{"compound": "tetragonal FeSi₂", "space_group": "P4/mmm, tetragonal", "system": "randomly distributed substitutional Si on Fe sites, 6.2 per 100 lattice sites, or 19% of the Fe sites, begun with parallel moments", "method": "DFT (PBEsol)", "remark": "a cell changed shape, which a film might not allow", "closest Fe···Fe contact [Å]": 2.57, "closest Fe···Si contact [Å]": 2.21, "closest Si···Si contact [Å]": 2.27}